{"formula": "TaIr4Sn", "sg": "I4/mmm", "case": "(001) surface", "xc": "r2SCAN meta-GGA", "E_surf [J m-2]": 0.2}
{"formula": "ZnAl2SiN4", "sg": "Pc", "xc": "r2SCAN meta-GGA", "crystal density [g/cm³]": 4.08, "decomposition energy ΔE_d (compound minus competing phases) [meV atom⁻¹]": 13, "cohesive energy [eV/atom]": 5.35}
{"formula": "Na4Ag2MnCl8", "sg": "I4/mmm", "xc": "r2SCAN+rVV10", "ΔE_f [eV/atom]": -1.7}
{"formula": "TlLaSe2", "sg": "R-3m", "xc": "r2SCAN meta-GGA", "modulus of rigidity [GPa]": 20, "elastic modulus (E) [GPa]": 52}
{"formula": "Sr2Mg2As2Se", "sg": "R-3m", "xc": "r2SCAN meta-GGA", "modulus of rigidity [GPa]": 36, "elastic modulus (E) [GPa]": 88}
{"formula": "La3Pd4Zn7", "sg": "C2/m", "xc": "r2SCAN meta-GGA", "B_0 [GPa]": 89}
{"formula": "W2MoAu2Si5", "sg": "Pmmn", "case": "compare: mixture", "xc": "PBEsol against the same mixture relaxed again", "PBEsol decomposition energy ΔE_decomp (compound minus competing-phase mixture) [meV atom⁻¹]": 41}
{"formula": "Cs2WO4 (caesium tungstate)", "sg": "Pnma", "case": "(001) surface", "xc": "r2SCAN meta-GGA", "ionization potential [eV]": 5.7}
{"formula": "ScHf2Pb2N2", "sg": "P2/m", "xc": "r2SCAN meta-GGA", "atomic volume [Å^3/atom]": 19}
{"formula": "sinoite (disilicon dinitride oxide)", "case": "(110) surface", "xc": "GGA-PBEsol", "E_surf [J m-2]": 1.9}
{"formula": "Rb2BaSc9Hf6N18", "sg": "P-31m", "xc": "r2SCAN meta-GGA", "net spin moment [μ_B/atom]": 0.0}
{"formula": "Ca2Bi2O7", "sg": "Fd-3m", "case": "(111) surface", "xc": "r2SCAN meta-GGA", "E_surf [J m-2]": 0.9}
{"formula": "PdCu2Be3", "sg": "P-3m1", "xc": "r2SCAN+rVV10", "net spin moment [μ_B/atom]": 0.0}
{"formula": "Ba6La3Cu6Ta3O25", "sg": "Pmmm", "case": "neutral O vacancy, oxygen chemical potential at its upper limit", "xc": "r2SCAN meta-GGA", "ΔE_f [eV]": 0.5}
{"formula": "LiTaIr2", "sg": "Fm-3m", "case": "(331) surface", "xc": "r2SCAN meta-GGA", "E_surf [J m-2]": 2.8}
{"formula": "Bi2O5", "sg": "C2/c", "xc": "r2SCAN meta-GGA", "ΔE_f [eV/atom]": -0.7}